Computed values

r²SCAN run on tetragonal Ni3Pd2PtFe4 [P4mm, No. 99], chromium on the iron site (site 4 of 4), 25% Cr-doped finished: unit-cell edge length a = 2.659 Å, mean dopant-site bond length (CN = 12) = 2.559 Å, volumetric strain based on volume per atom = 0.595 %